Simulation summary

r2SCAN-D4//ωB97X-D3(BJ) run on gas-phase dissociative ionization e⁻ + Hf(OMe)4(PH3) → Hf(OMe)4 + PH3⁺ + 2 e⁻ (remark: not checked against measurements) finished: thermochemical threshold energy at 0 K = 9.79 eV
r2SCAN-D4//ωB97X-D3(BJ) run on gas-phase dissociative ionization e⁻ + Ge(hmds) → Ge + hmds⁺ (rearranged) + 2 e⁻, hmds: bis(trimethylsilyl)amido (remark: not checked against measurements; an atom's spin-orbit lowering may be too small) finished: thermochemical threshold energy at 0 K = 9.45 eV
PBE0-D3(BJ)//ωB97X-D3(BJ) run on the gas-phase dissociative ionization e⁻ + Rh(CO)(N2) → Rh(N2)⁺ + CO + 2 e⁻ (remark: not checked against measurements) finished: thermochemical threshold energy at 0 K = 9.55 eV
ωB97M-V//ωB97X-D3(BJ) run on gas-phase dissociative ionization e⁻ + TiMeCl → TiCl + CH3⁺ + 2 e⁻ (remark: not checked against measurements) finished: thermochemical threshold energy at 0 K = 12.49 eV
B2GP-PLYP-D3(BJ)//ωB97X-D3(BJ) run on gas-phase dissociative electron attachment e⁻ + tfac → CH3C(O)CHCCF3⁻ + O, parent molecule: the neutral radical of the trifluoroacetylacetonato ligand (remark: not checked against measurements) finished: thermochemical threshold energy at 0 K = 2.67 eV
PBE0-D3(BJ)//ωB97X-D3(BJ) run on ionizing electron–SiH(OH)2 collision in the gas phase that yields the SiH(OH) cation, a neutral OH fragment and 2 free electrons (remark: not checked against measurements) finished: thermochemical threshold energy at 0 K = 12.58 eV
CCSD(T)//ωB97X-D3(BJ) run on electron-induced cleavage of a free SnCl2(CO) molecule into neutral SnCl2, the CO⁺ fragment ion and 2 outgoing electrons (remark: not checked against measurements) finished: thermochemical threshold energy at 0 K = 14.16 eV
r2SCAN-D4//ωB97X-D3(BJ) run on SiCl2⁻ formation from gaseous SiCl2(CO) by electron-induced dipolar dissociation with loss of CO⁺ (remark: not checked against measurements) finished: thermochemical threshold energy at 0 K = 12.56 eV